formula	space group	system	method	remark	result
Si2N2O (amorphous, surface groups per nm²: 1.7 NH2, 3.4 OH, 3.4 NH)	-	etch step (*NH)(*O)SiF2 + H2O(g) → (*NH)SiF2(OH) + *OH (H2O breaking the Si-O back bond; once the site has reacted with 1 HF), at the Si that starts bonded to F at 1.58, F at 1.60, O at 1.62 and N at 1.68 Å, whose 1.62 Å bond breaks, 1.18 nm² cell	r2SCAN+rVV10	one patch of a glass that a learned potential made; one site of one small amorphous model; the surface is metastable, as it has a lower form	Si-O distance at the transition state (a bond that the reaction forms) 1.71 Å; O-H distance at the transition state (a bond that the reaction forms) 1.31 Å; O-H distance at the transition state (a bond that the reaction breaks) 1.15 Å; Si-O distance at the transition state (a bond that the reaction breaks) 2.01 Å; lower bound on the transition state's imaginary frequency 1063 cm-1
amorphous Al2O3 with 7.2 OH/nm²	-	MoCl5 adsorbed on a full inhibitor layer of 1,2,4-triazole (bound by triazole + OH* → C2H2N3* + H2O; 2.7 per nm²), 1.11 nm² surface unit cell	transition-state theory on rev-vdW-DF2//r2SCAN+rVV10	not checked against measurements; one patch of a glass that a learned potential made; the slab has a lower form; with estimated vibrations	Arrhenius activation energy of molecular desorption (400 °C) 1.52 eV; log10 of the rate constant of molecular desorption in s⁻¹ (250 °C) 3.1; log10 of the rate constant of molecular desorption in s⁻¹ (400 °C) 6.4; log10 of the rate constant of molecular desorption in s⁻¹ (550 °C) 8.5
freestanding (111)-oriented monoclinic ZrO2 (P21/c) thin film with a thickness of 5 cation layers	-	3 H2O adsorbed on each surface per 49 Å² cell	one-shot HSE06 on r2SCAN+rVV10 orbitals and geometries	not checked against measurements; sensitive to the arrangement of H; the k-mesh can miss a band edge	ionisation energy (mean of both faces) 7.49 eV; electron affinity (mean of both faces) 2.00 eV; calculated band gap (counting any surface states) 5.49 eV
pristine molybdenum (110) substrate	-	surface Mo atom (bonded to 10 Mo, and to O of the adsorbate; 0.1 Å above the adsorbate-free surface's top heavy atom; one of 6 alike) beside intact adsorbed RuO4, adsorbate coverage of 0.89 per nm²	r2SCAN ΔSCF on r2SCAN+rVV10 geometries	its lab check passed, but had no case like this; partly dissociated, with a bond stretched by over 18%; at best metastable, as a reacted form is lower	core-level Mo 3d5/2 binding energy (from the Fermi level, calibrated to one measured line) 227.89 eV; core-level Mo 3d5/2 binding-energy shift (relative to the substrate's own line) -0.01 eV; initial-state part of the Mo 3d5/2 shift (relative to the substrate's own line) 0.17 eV; final-state (screening) part of the Mo 3d5/2 shift (relative to the substrate's own line) -0.18 eV
aqueous cleavage of the Si-C bond of Si(OH)3-C≡CH (a cluster model of a low-k film, as made or after a plasma) by F⁻	-	3 additional explicit water molecules, 1 M etchant, associative pathway, not the lowest path found	DLPNO-CCSD(T)/CBS//B3LYP-D4 plus ωB97M-V/SMD solvation	this method missed its lab check	Gibbs energy barrier at 25 °C (largest rise from the reactants or any minimum reached first) 58.0 kJ/mol
the aqueous oxidation of the Si-Si bond of Si(SiH3)2(OH)-SiH3 (a cluster model of silicon) by H2O2	-	1 further explicit water, etchant at 1 mol/L, an alternative to the lowest path found, one-step oxidation	LC-ωPBE-D3(BJ)/SMD//B3LYP-D4	this method missed its lab check	Gibbs energy barrier at 25 °C (largest rise from the reactants or any minimum reached first) 164.7 kJ/mol
the gas-phase addition MoOCl3 + H2 → MoH(OH)Cl3	-	-	transition-state theory with Eckart tunneling on CCSD(T)//ωB97X-D3(BJ)	not checked against measurements; may be far slower at low pressure; its basis overbinds saddles with such heavy atoms, so the barrier is probably too low	log10 of the rate constant in cm³ molecule⁻¹ s⁻¹ (100 °C, high-pressure limit) -35.8; log10 of the rate constant in cm³ molecule⁻¹ s⁻¹ (200 °C, high-pressure limit) -31.0; log10 of the rate constant in cm³ molecule⁻¹ s⁻¹ (300 °C, high-pressure limit) -27.9; log10 of the rate constant in cm³ molecule⁻¹ s⁻¹ (400 °C, high-pressure limit) -25.6
the gas-phase ligand exchange Ti(N(CH3)2)3Cp + BH3 → TiH(N(CH3)2)2Cp + BH2N(CH3)2	-	-	r2SCAN-D4//ωB97X-D3(BJ)	not checked against measurements	reaction enthalpy at 298 K -88.6 kJ/mol
bare TiN(100)	-	HfCl4 adsorbed on a full inhibitor layer of butanethiol (bound by BuSH → C4H9S* + ½ H2; 5.6 per nm²), less one molecule per cell,, 1.78 nm² cell	optB88-vdW//r2SCAN+rVV10	not checked against measurements; the reference layer relaxed to a lower form	molecular adsorption energy (negative if bound) -0.44 eV
vacuum-separated HfO2 (100) slab containing 6 cation planes and constructed from the non-centrosymmetric orthorhombic structure (space group Pca2_1)	-	polar c direction, nothing adsorbed, each 51 Å² 1×2 cell with 1 O vacancy and 2 La in place of Hf, La in the second cation plane from the top	one-shot HSE06 on r2SCAN+rVV10 orbitals and geometries	not checked against measurements; includes a move of the O vacancy to the surface; the k-mesh can miss a band edge	ionisation energy (face near the dopants) 8.38 eV; ionisation energy (far face) 8.45 eV; electron affinity (face near the dopants) 3.01 eV; electron affinity (far face) 3.08 eV; calculated band gap (counting any surface states) 5.37 eV
the gas-phase dissociation WF5(SH) → WF4(SH) + F	-	-	ωB97M-V//ωB97X-D3(BJ)	not checked against measurements	bond dissociation energy at 0 K 4.05 eV
alpha-quartz SiO2	-	Pt interstitial	DD-RSH-CAM	a lower state may be missing; this method missed its lab check on levels	zero phonon line (hole capture at charge 0) 6.16 eV; relaxation energy (hole capture at charge 0) 2.05 eV; mean phonon energy (hole capture at charge 0) 59 meV; lower bound on the Huang Rhys factor (hole capture at charge 0) 35.1; classical barrier to nonradiative capture (hole capture at charge 0) 2.05 eV; emission peak if radiative (hole capture at charge 0) 4.10 eV
1T-Nb2CS2	P-3m1	r2SCAN structure	LAK	without dispersion, so weakly bound layers or chains may lie too far apart	mean Fermi velocity 5.96 ×10⁵ m/s
reaction Al(CH3CH(CH2)CH3)I2* → Al(CH3CH(CH2)CH3)I* + I* on Al-terminated θ-CuAl2(001)	-	-	r2SCAN+rVV10//rev-vdW-DF2	this method puts whole depositions too far uphill	reaction energy (each species adsorbed separately) -0.08 eV
amorphous In-Zn oxide (In:Zn = 1:3)	-	Zn atom (neighbours O at 1.93, 1.93, 2.00 and 2.00 Å; nearest metal Zn at 2.82 Å; 2.71 Å from the defect) at an O vacancy holding two H (charge +1; as two H on metals; the missing O was bonded to 4 Zn; nearest metals Zn at 1.7 Å, Zn at 2.0 Å, Zn at 2.5 Å, Zn at 3.2 Å and Zn at 3.5 Å)	LAK on r2SCAN geometries	a learned potential made the glass; the structure isn't a minimum in HSE06; the isotropic part lacks core polarization; this form is never the stable one in HSE06	isotropic ⁶⁷Zn hyperfine coupling -9.9 MHz; principal ⁶⁷Zn hyperfine value (smallest in size) -9.4 MHz; principal ⁶⁷Zn hyperfine value (middle in size) -9.6 MHz; principal ⁶⁷Zn hyperfine value (largest in size) -10.8 MHz
reaction Ti(N(CH3)2)2Cl* + AlH3Cl* → TiH(N(CH3)2)2Cl* + AlH2Cl* on Al-terminated Al3Ti(110)	-	-	RPBE//rev-vdW-DF2	this method puts whole depositions too far uphill	reaction energy (each species adsorbed separately) -0.33 eV
vacuum-separated Hf0.5Zr0.5O2 (101) slab containing 8 cation planes and constructed from the non-centrosymmetric orthorhombic structure (space group Pca2_1)	-	polar axis c, Hf and Zr in alternate planes, at +3% biaxial strain, with 1 × (OH⁻ added on the positive face and H⁺ added on the negative face) per 39 Å² cell	r2SCAN+rVV10	not checked against measurements; includes the effect of the field from its faces' net charge	excess energy per surface area (mean of both faces, relative to the equally strained crystal and free H2O at 0 K) 1.447 J/m²; energy relative to the bulk monoclinic (P21/c) phase without strain and free H2O at 0 K 543.3 meV per cation; energy change from the bare film (per pair of charges put on the faces, taking up H2O, negative if favorable) -2.630 eV
elementary step CH2CH2CHC* + * → CHCH2CHC* + H* on Rh(211)	-	-	RPBE//rev-vdW-DF2	-	activation barrier from the adsorbed reactant 0.53 eV
C2H5* dissociation to C2H4* + H* on the (110) face of the γ phase of TiAl, Al-terminated	-	-	rev-vdW-DF2	not checked against measurements	reaction energy (each species adsorbed separately) 0.22 eV
amorphous InGaZnO4 (cooled at 270 K/ps)	-	O atom (bonded to 2 In and 1 Ga; 2.60 Å from the defect) at an O vacancy holding one H (charge -1; as H on metal; the missing O was bonded to 2 In and 2 Ga; nearest metals Ga at 1.8 Å, Ga at 2.3 Å, In at 2.5 Å, Zn at 3.4 Å and In at 3.5 Å)	LAK on r2SCAN geometries	such values missed their lab check; a learned potential made the glass; the structure isn't a minimum in HSE06; it may ionize in a larger cell; metals trap two of the electrons, and in HSE06 such forms are almost never as stable as charge +1; includes a lasting rearrangement of the glass	quadrupole coupling C_Q of ¹⁷O 4.02 MHz
3C-SiC	F-43m	Cu on the Si site, uncharged, 3 unpaired e⁻	DFT (r2SCAN)	-	on-site force constant of Cu (in any direction) 10.5 eV/Å²
the gas-phase oxidative addition MoCl4 + H2O → MoH(OH)Cl4	-	-	transition-state theory with Eckart tunneling on ωB97M-V//ωB97X-D3(BJ)	this method missed its lab check on rates; needs a change of spin, so may be far slower; may be far slower at low pressure	log10 of the rate constant in cm³ molecule⁻¹ s⁻¹ (100 °C, singlet path, high-pressure limit) -44.8; log10 of the rate constant in cm³ molecule⁻¹ s⁻¹ (200 °C, singlet path, high-pressure limit) -38.2; log10 of the rate constant in cm³ molecule⁻¹ s⁻¹ (300 °C, singlet path, high-pressure limit) -33.9; log10 of the rate constant in cm³ molecule⁻¹ s⁻¹ (400 °C, singlet path, high-pressure limit) -30.7
aqueous half-reaction [Ce(OH)(H2O)7]³⁺ + H⁺ + e⁻ ⇌ [Ce(H2O)8]³⁺	-	-	r2SCAN-D4/SMD//B3LYP-D4 with no outer waters	the same calculation in ωB97M-V/SMD missed its lab check; the method's mean absolute error on like measurements is 0.26 V; Ce's f orbital was held fixed, which can move it by several kJ/mol	standard reduction potential vs SHE 1.23 V
polar orthorhombic (Pca21) HfO2 with Ba on 6.25% of the cation sites and compensating vacancies on 3.12% of the O sites	-	(001) film at 0% biaxial strain, one quasi-random Hf30Ba2O62 cell, single domain, axis 1 the long one and 3 along the polarization as counted from fluorite	DFT (PBEsol)	not checked against measurements	piezoelectric constant e33 -1.43 C/m²; piezoelectric constant e31 -1.56 C/m²; piezoelectric constant e32 -1.76 C/m²; piezoelectric constant e15 -0.33 C/m²; piezoelectric constant e24 0.46 C/m²